Computed values

At the hybrid DFT (HSE06) level, the (010) Y2ScZr3N6 surface (space group C2/m) (film thickness 9.8 Å) shows a calculated band gap Eg of 0.00 eV. At the hybrid DFT (HSE06) level, the (001) surface of NbRu6Al5 (space group Immm) (19.1 Å film) shows a calculated band gap Eg of 0.00 eV. At the hybrid DFT (HSE06) level, the (100) BaSr2Zn4 surface (space group Immm) (film thickness 8.8 Å) shows a calculated band gap Eg of 0.00 eV. According to HSE03, the (001) SrAgBi surface (space group P4/nmm) (film thickness 22.5 Å) has a calculated band gap Eg of 0.00 eV. At the HSE06+D3(BJ) level, a 2D form of HfTi2Te6 (space group P-31m) (layer number N = 1) shows a calculated band gap Eg of 0.00 eV. According to optB88-vdW, Ca2RuIrO6 (space group C2/m) has a calculated band gap Eg of 0.00 eV. At the DFT (PBEsol) level, Zr6C5 (space group C2/m) shows a calculated band gap Eg of 0.00 eV. According to r²SCAN+SOC, Pd2AuBi4 (space group R-3m) has a calculated band gap Eg of 0.00 eV. According to hybrid DFT (HSE06), the (001) ZrPdIn2 surface (space group Cmcm) (film thickness 13.9 Å) has a calculated band gap Eg of 0.00 eV. At the hybrid DFT (HSE06) level, the (110) Sc3Ru2Al surface (space group P4/mmm) (film thickness 4.6 Å) shows a calculated band gap Eg of 0.00 eV. According to r²SCAN+SOC, the (001) TiNbAu surface (space group P4/nmm) (film thickness 9.2 Å) has a calculated band gap Eg of 0.00 eV. At the PBEsol+D3(BJ) level, ZnHgBa4Cu2O8 (space group I4/mmm) shows a calculated band gap Eg of 0.00 eV. At the hybrid DFT (HSE06) level, Cu5Hg2Ga (space group Fmmm) shows a calculated band gap Eg of 0.00 eV. At the DFT (PBEsol) level, ZrTl2Ga (space group Fmmm) shows a calculated band gap Eg of 0.00 eV. According to DFT (LDA), Zr5Ga3 (space group I4/mcm) has a calculated band gap Eg of 0.00 eV. When Zr5Ga3 (phase not stated) is measured, the band gap is 0 eV (a metal, no gap). At the HSE12 level, the (100) CuIn2AsTe2 surface (space group I-4m2) (film thickness 4.4 Å) shows a calculated band gap Eg of 1.47 eV. At the DFT (PBEsol) level, the (110) surface of Ba2Mg3Pt2 (space group C2/m) (12.0 Å film) shows a calculated band gap Eg of 0.00 eV. According to hybrid DFT (HSE06), Ta2MoGe2Si4 (space group C2) has a calculated band gap Eg of 0.00 eV. According to hybrid DFT (HSE06), Ir3Cu2 (space group R-3m) has a calculated band gap Eg of 0.00 eV. At the LAK level, the (010) Mg3S2Se surface (space group Cc) (film thickness 6.1 Å) shows a calculated band gap Eg of 3.34 eV. According to hybrid DFT (HSE06), K3Ba6Bi2SbO3 (space group C2/m) has a calculated band gap Eg of 0.74 eV. According to SOGGA, the (001) surface of LaBrI2 (space group P21/m) (15.0 Å film) has a calculated band gap Eg of 2.54 eV. At the DFT (r2SCAN) level, the (100) Ti3CN2 surface (space group P4/nmm) (film thickness 4.5 Å) shows a calculated band gap Eg of 0.00 eV. According to DFT (LDA), a 2D form of silver(II) hexafluoroantimonate (AgSb2F12) (space group P-1) (2L) has a calculated band gap Eg of 0.00 eV.